DFT results

Compound; Symmetry; Method; Remark; Result
Sr2CuAgAl4Si2; C2; PBEsol; doubtful: it relaxed to a cell whose proportions differ from the given one's by over 8%; "density of states within about 0.4 eV of the Fermi level 0.236 states/eV per atom; shear modulus (Hill average) 50.30 GPa; Young's modulus (Hill average) 122.7 GPa; highest zone-centre vibration of the computed cell 385.3 cm⁻¹; energy of mixing from SrAgAl2Si and SrCuAl2Si in the Imm2 structure -1.465 meV/atom; Poisson's ratio (Hill average) 0.219"
Y3ScC2 (yttrium scandium carbide); R-3m; r2SCAN; -; "density of states within about 0.4 eV of the Fermi level 0.702 states/eV per atom; highest zone-centre vibration of the computed cell 526.8 cm⁻¹; energy of mixing from Y2C and Sc2C in the R-3m structure 20.05 meV/atom"
Y-Mg-Pd-Zn compound YMg5Pd3Zn3; Imm2; r2SCAN; -; density of states within about 0.4 eV of the Fermi level 0.370 states/eV per atom
ordered YScSe0.5S1.5; Pm; PBEsol; -; "density of states within about 0.4 eV of the Fermi level 0.417 states/eV per atom; shear modulus (Hill average) 58.14 GPa; Young's modulus (Hill average) 145.6 GPa; highest zone-centre vibration of the computed cell 337.8 cm⁻¹; energy of mixing from YScSe2 and YScS2 in the R3m structure 30.78 meV/atom; Poisson's ratio (Hill average) 0.252"
Co4SiGe; P4/mmm; HSE06; doubtful: the cells may be in different spin or electronic states, so their differences needn't come from the stated change; "density of states within about 0.4 eV of the Fermi level 0.525 states/eV per atom; spin polarisation near the Fermi level -31.14 %; largest spin moment on one atom 1.565 μB; energy of mixing from Co2Si and Co2Ge in the Fm-3m structure -191.7 meV/atom"
CoPt4Zn; P4/mmm; PBEsol; -; "density of states within about 0.4 eV of the Fermi level 0.797 states/eV per atom; spin polarisation near the Fermi level -27.60 %; largest spin moment on one atom 1.998 μB"
Mn2ZnGaGe2 (manganese zinc gallium germanide); Cmcm; OFR2; -; "density of states within about 0.4 eV of the Fermi level 0.354 states/eV per atom; spin polarisation near the Fermi level -17.38 %; largest spin moment on one atom 2.200 μB"
ordered Cd0.75Hg0.25SbAs0.25P0.75; Cm; r2SCAN; -; "density of states within about 0.4 eV of the Fermi level 0.367 states/eV per atom; highest zone-centre vibration of the computed cell 249.6 cm⁻¹; energy of mixing from Cd3HgSb4As4 and Cd3HgSb4P4 in the R3m structure 2.767 meV/atom"
Sn3C5 (tin carbide); P-43m; r2SCAN; -; "density of states within about 0.4 eV of the Fermi level 0.210 states/eV per atom; shear modulus (Hill average) 101.0 GPa; Young's modulus (Hill average) 252.2 GPa; highest zone-centre vibration of the computed cell 671.7 cm⁻¹; energy of mixing from C and Sn in the Fd-3m structure 1156 meV/atom; Poisson's ratio (Hill average) 0.249"
Ta-V compound TaV5; C2/m; r2SCAN; -; "density of states within about 0.4 eV of the Fermi level 1.541 states/eV per atom; highest zone-centre vibration of the computed cell 260.6 cm⁻¹"
Zr-V-Ru compound Zr3VRu4; Im-3m; HSE06; -; "density of states within about 0.4 eV of the Fermi level 0.240 states/eV per atom; spin polarisation near the Fermi level 12.93 %; shear modulus (Hill average) 104.4 GPa; Young's modulus (Hill average) 267.4 GPa; highest zone-centre vibration of the computed cell 253.1 cm⁻¹; largest spin moment on one atom 1.957 μB"
Hf2NbTe6; P-31m; r²SCAN+D3(BJ); -; "density of states within about 0.4 eV of the Fermi level 0.511 states/eV per atom; highest zone-centre vibration of the computed cell 200.8 cm⁻¹; energy of mixing from HfTe2 and NbTe2 in the P-3m1 structure 36.7 meV/atom"